Calculated properties

ScNbSe4 in P-6m2, no. 187, -1.2% equibiaxial strain in (0001) / PBE+D3(BJ) / electronic DOS in a window of about ±0.2 eV centered on the Fermi energy 0.977 states/eV per atom / average in-plane stress (tensile positive) -1.655 GPa
RuCo2PtSi4 in R-3m, no. 166 / WC / electronic DOS in a window of about ±0.2 eV centered on the Fermi energy 0.475 states/eV per atom